Simulation summary

gaseous CrO2(NMe2)2⁺ (doublet, cation of: bis(dimethylamido)dioxochromium) was studied in ωB97X-D3(BJ), where its center–ligand internuclear distance R(Cr–O) equals 1.546 Å, its center–ligand internuclear distance R(Cr–N) equals 1.872 Å, its angle between two Cr–N bonds equals 103 deg, its N–Cr–O interatomic angle equals 109 deg and its angle between two Cr–O bonds equals 118 deg.

the gas-phase abstraction Ru(cymene)(chd) + CH3 → Ru(cyclo[C(CH(CH3)2)CHCHC(CH2)CHCH])(chd) + CH4 (chd: 1,3-cyclohexadiene, cymene: p-cymene) was studied in r2SCAN-D4//ωB97X-D3(BJ) (remark: the same calculation in ωB97M-V missed its lab check on activation energies), where its 298 K activation enthalpy for the doublet channel measured from the separated-reactant asymptote equals 27.1 kJ mol⁻¹.